DFT results

Crystal; Symmetry; System; Method; Remark; Site spin magnetisation (Voronoi-cell integration) [electrons]
monoclinic HfO2; P21/c; Mg on Hf's site next to Zr on Hf's site, charge -1, spin 1/2, about C1 symmetry, nucleus: Hf with 7 O at 2.04 to 2.23 Å, 2.23 Å from the atom with the most spin; r2SCAN on HSE06 geometries; this charge is never the stable one; -0.012